Calculated properties

Q: What does rev-vdW-DF2 give for SiF4 on Ru(0001)?
A: The ΔE_ZPE upon adsorption is 0.01 eV, the q_Bader(ads) is -0.08 e, the adsorption-induced work function shift Δφ for a surface area of 1.02 nm² per adsorbate is -0.09 eV and the top harmonic vibrational frequency of the adsorbed species is 981 1/cm.

Task: estimate the rev-vdW-DF2 result for AlF3 adsorbed on Mo(111).
Answer: ΔE_ZPE upon adsorption 0.01 eV, q_Bader(ads) -0.58 e, adsorption-induced work function shift Δφ for a surface area of 1.2 nm² per adsorbate 0.39 eV and top harmonic vibrational frequency of the adsorbed species 589 1/cm

Task: estimate the rev-vdW-DF2 result for Ir(EtCp)(cod) adsorbed on Ir(211) (cod: 1,5-cyclooctadiene).
Answer: ΔE_ZPE upon adsorption -0.12 eV, q_Bader(ads) -0.16 e, adsorption-induced work function shift Δφ for a surface area of 1.82 nm² per adsorbate -1.15 eV and top harmonic vibrational frequency of the adsorbed species 3020 1/cm

Task: estimate the rev-vdW-DF2 result for Pt(MeCp)(CH3)3 adsorbed on Si-terminated PtSi(011) (axes b < a < c).
Answer: ΔE_ZPE upon adsorption 0.02 eV, q_Bader(ads) 0.04 e, adsorption-induced work function shift Δφ for a surface area of 1.58 nm² per adsorbate -1.12 eV and top harmonic vibrational frequency of the adsorbed species 3139 1/cm